Computed values

Within r²SCAN+SOC, the (010) surface of La2WMoC3 (Cm) (8.5 Å film) is found to have a computed band gap of 0.0 eV.
Within r2SCAN, a (11$\bar{2}$0)-oriented surface of Al$_4$PtRu$_3$ (R$\bar{3}$m) (8.4 Å film) is found to have a mean distance to the closest neighbouring atom of 2.541 Å, a slab thickness between the outermost nuclei of 6.388 Å and a shortest interatomic distance of 2.509 Å.
Within HSE06, selenium on the niobium site ($\mathrm{Se_{Nb}}$) in fergusonite NbO$_4$Y (1 in 4) is found to have a cell parameter a of 7.015 Å, a unit cell dimension b of 11.02 Å, a lattice parameter c of 5.056 Å, a mean distance between the dopant and its 4 nearest neighbours of 1.784 Å and a volume change per atom of 0.178 %.
Within r2SCAN, a (110)-oriented surface of RuSnTiV (F$\bar{4}$3m) (6.7 Å film) is found to have a mean distance to the closest neighbouring atom of 2.640 Å, a slab thickness between the outermost nuclei of 4.944 Å and a shortest interatomic distance of 2.516 Å.